First-principles data

Y2Ir4RhB4 in Fmmm
functional: r2SCAN
lattice constant a: 5.484 Å
lattice constant b: 9.685 Å
lattice constant c: 11.35 Å

Pt3Te8(0001) surface in R-3, thickness t = 7.2 Å
functional: PBEsol
surface energy: 0.5 J/m²

LaThPt4Si4 in Cmmm
functional: r²SCAN+SOC
remark: doubtful: this method may have relaxed the cell to another structure than the given one
energy of mixing from ThPt2Si2 and LaPt2Si2 in the I4/mmm structure: 1.135 meV/atom

Zr2PdSb3 in P-4m2, Ti substituting for Zr, 12.5% Ti
functional: r2SCAN
density of states within about 0.4 eV of the Fermi level: 0.494 states/eV per atom

Ca2Zn3Ga4Al in P-4m2, neutral Zn vacancy (5-fold site), 40-atom cell
functional: LDA
density of states within about 0.4 eV of the Fermi level: 0.331 states/eV per atom

Pd5Au in Cmmm
functional: EAM (force field)
shear modulus (Hill average): 43.19 GPa
Young's modulus (Hill average): 120.2 GPa
Poisson's ratio (Hill average): 0.392
longitudinal speed of sound in a polycrystal: 4.260 km/s
transverse speed of sound in a polycrystal: 1.797 km/s
elastic Debye temperature: 244.8 K

CdI2-type CoBr2, nanosheet, 1 layer thick
functional: vdW-DF-cx+U+SOC
electron affinity: 4.5 eV

akimotoite (MgSiO3) in R-3, In_{Si} center, 1/8 substitution
functional: PET-OMat-S (machine-learned potential)
substitution energy: 5.6 eV